With r2SCAN+rVV10, we obtain for IrGeP (Pmn2_1) a lowest optical phonon frequency at Γ of 119 cm⁻¹, a highest zone-centre vibrational frequency including the LO shift of 466 cm⁻¹ and a mean polar phonon frequency of 176 cm⁻¹. With r2SCAN+rVV10, we obtain for CdGe2S4 (I-4) a lowest optical phonon frequency at Γ of -38 cm⁻¹ and a highest zone-centre vibrational frequency including the LO shift of 406 cm⁻¹. With r2SCAN+D4, we obtain for CuAuH2Se2 (P2/c) a lowest optical phonon frequency at Γ of 21 cm⁻¹ and a highest zone-centre vibrational frequency including the LO shift of 1917 cm⁻¹. Calculations on CdSb2S4 (R-3m) with r2SCAN+rVV10 yield a lowest optical phonon frequency at Γ of 39 cm⁻¹, a highest zone-centre vibrational frequency including the LO shift of 285 cm⁻¹ and a mean polar phonon frequency of 80 cm⁻¹. Calculations on SiOTe (Cmc21) with r2SCAN+rVV10 yield a lowest optical phonon frequency at Γ of 70 cm⁻¹ and a highest zone-centre vibrational frequency including the LO shift of 1135 cm⁻¹. Calculations on BiSbS2I2 (Pmc2_1) with r2SCAN+rVV10 yield a lowest optical phonon frequency at Γ of 23 cm⁻¹, a highest zone-centre vibrational frequency including the LO shift of 321 cm⁻¹ and a mean polar phonon frequency of 24 cm⁻¹. With r2SCAN+rVV10, we obtain for TlI3 (C2/m) a lowest optical phonon frequency at Γ of 19 cm⁻¹ and a highest zone-centre vibrational frequency including the LO shift of 158 cm⁻¹. Calculations on CrP4 (C2/c) with DFT (PBEsol) yield a lowest optical phonon frequency at Γ of 164 cm⁻¹, a frequency of the highest optical mode at q = 0 neglecting LO–TO splitting of 531 cm⁻¹ and a phonon ω_rms of 351 cm⁻¹. With r2SCAN+rVV10, we obtain for ZrSnF6 (P2/c) a lowest optical phonon frequency at Γ of 47 cm⁻¹, a highest zone-centre vibrational frequency including the LO shift of 590 cm⁻¹ and a lowest principal static relative permittivity of 10.02. With r2SCAN+D4, we obtain for LuOCl (R-3m) a lowest optical phonon frequency at Γ of 88 cm⁻¹, a highest zone-centre vibrational frequency including the LO shift of 567 cm⁻¹ and a lowest principal static relative permittivity of 4.60. With r2SCAN+rVV10, we obtain for TlYTe2 (R-3m) a lowest optical phonon frequency at Γ of 46 cm⁻¹ and a frequency of the highest optical mode at q = 0 neglecting LO–TO splitting of 178 cm⁻¹. With r2SCAN+rVV10, we obtain for RbAuP (C2/m) a lowest optical phonon frequency at Γ of 58 cm⁻¹ and a highest zone-centre vibrational frequency including the LO shift of 385 cm⁻¹. With r2SCAN+rVV10, we obtain for Cs2HgSe2 (Pbam) a lowest optical phonon frequency at Γ of 27 cm⁻¹ and a highest zone-centre vibrational frequency including the LO shift of 272 cm⁻¹. With r2SCAN+rVV10, we obtain for calcite-type ScBO3 a lowest optical phonon frequency at Γ of 184 cm⁻¹ and a highest zone-centre vibrational frequency including the LO shift of 1387 cm⁻¹. With DFT (PBEsol), we obtain for Ti2CP (P63/mmc) a lowest optical phonon frequency at Γ of 154 cm⁻¹ and a frequency of the highest optical mode at q = 0 neglecting LO–TO splitting of 590 cm⁻¹. With r2SCAN+rVV10, we obtain for CsCuTe (P63/mmc) a lowest optical phonon frequency at Γ of 41 cm⁻¹ and a highest zone-centre vibrational frequency including the LO shift of 185 cm⁻¹. With r2SCAN+rVV10, we obtain for RbScBrCl2 (Cmcm) a lowest optical phonon frequency at Γ of -13 cm⁻¹ and a frequency of the highest optical mode at q = 0 neglecting LO–TO splitting of 308 cm⁻¹. With r2SCAN+rVV10, we obtain for Tl2CdSnTe4 (I-42m) a lowest optical phonon frequency at Γ of 25 cm⁻¹ and a highest phonon frequency of 194 cm⁻¹. With r2SCAN+rVV10, we obtain for LiV2O6H (P2/c) a lowest optical phonon frequency at Γ of -985 cm⁻¹ and a highest zone-centre vibrational frequency including the LO shift of 1416 cm⁻¹. With r2SCAN+rVV10, we obtain for KSbTe2 (Fdd2) a lowest optical phonon frequency at Γ of 28 cm⁻¹ and a highest zone-centre vibrational frequency including the LO shift of 174 cm⁻¹. Calculations on CsTlBi2S4 (R-3m) with r2SCAN+rVV10 yield a lowest optical phonon frequency at Γ of 28 cm⁻¹, a highest zone-centre vibrational frequency including the LO shift of 264 cm⁻¹ and a mean polar phonon frequency of 65 cm⁻¹. With r2SCAN+rVV10, we obtain for BaSrTh2N4 (P-6m2) a lowest optical phonon frequency at Γ of 43 cm⁻¹, a highest zone-centre vibrational frequency including the LO shift of 508 cm⁻¹ and a mean polar phonon frequency of 194 cm⁻¹. Calculations on NaBaP (P-62m) with r2SCAN+rVV10 yield a lowest optical phonon frequency at Γ of 70 cm⁻¹, a highest zone-centre vibrational frequency including the LO shift of 263 cm⁻¹ and a mean polar phonon frequency of 159 cm⁻¹. With r2SCAN+D4, we obtain for CdCl2 (R-3m) a lowest optical phonon frequency at Γ of 133 cm⁻¹, a highest zone-centre vibrational frequency including the LO shift of 237 cm⁻¹ and a lowest principal static relative permittivity of 3.76.